Computed values

| Crystal | Space group | Case | Functional | Remark | Result |
|---|---|---|---|---|---|
| BaSr3F8 | Pm-3m, #221 | V_{Sr} | r2SCAN with HSE06 band edges | further charges may be stable | PL band width W(300 K) for electron capture by the -1 state 0.98 eV |
| Li8TaNb7O24 | R3, #146 | W_{Ta} | DD-RSH-CAM | - | PL FWHM (300 K, hole capture, initial charge 0) 0.79 eV |
| rhombohedral LaOF | R-3m | O vacancy | r2SCAN with HSE06 band edges | further charges may be stable | PL FWHM (300 K, hole capture, initial charge +1) 0.63 eV |
| CaAlSiO4F | C2/c | N on O's site, site 8f at 0.1 0.21 0.61 | r2SCAN with HSE06 band edges | - | PL band width W(300 K) for electron capture by the 0 state 0.84 eV |
| GaAl3N4 | P-43m, #215 | N_{i} | r2SCAN with HSE06 band edges | further charges may be stable | PL FWHM (300 K, hole capture, initial charge 0) 0.78 eV |
| β-Si3N4 | P63/m, #176 | In_{Si} | HSE06 hybrid DFT | further charges may be stable | PL band width W(300 K) for electron capture by the 0 state 0.67 eV |
| RbTi2Br9 | P2/c, #13 | Se_{Br}, site 2f at 0.5 0.46 0.25 | r2SCAN+rVV10 with HSE06 band edges | - | PL FWHM (300 K, hole capture, initial charge -1) 0.42 eV |
| MgZnSe2 | P-4m2, #115 | Se_{i} | r2SCAN+rVV10 with HSE06 band edges | further charges may be stable | PL band width W(300 K) for electron capture by the +1 state 0.29 eV |
| Na2Ga2GeO6 | C2/m, #12 | Ga_{Na} | r2SCAN with HSE06 band edges | further charges may be stable | PL FWHM (300 K, hole capture, initial charge 0) 0.68 eV |
| MgNH | P6/m, #175 | Mn_{Mg}, site 6j at 0.07 0.43 0 | r2SCAN with HSE06 band edges | - | PL band width W(300 K) for electron capture by the +1 state 0.68 eV |
| cubic Sc2O3 | - | F_{O} | DD-RSH-CAM | - | PL FWHM (300 K, hole capture, initial charge 0) 0.74 eV |
| Sn3O4 | P21/c, #14 | Cl_{O}, site 4e at 0.23 0.68 0.5 | HSE06 hybrid DFT | - | PL FWHM (300 K, hole capture, initial charge 0) 0.39 eV |